compound & symmetry & theory & volume [Å^3/atom] \\
\hline
ScHO & F-43m & r2SCAN+rVV10 & 10 \\
CsSc3Bi2Te2 & P3m1 & DFT (PBEsol) & 30 \\